Formula, Symmetry, Theory, Calculated band gap [eV]
Pb2CdSn3Se6, No. 12, r2SCAN0, 1.48